Computed values

Sn3Si5 [P-4m2], using the Ge3Si5 cell parameters by DFT-PBEsol -> mean NN distance 2.367 Å, ⟨d_NN⟩ (Sn site, 4-fold coordination) 2.430 Å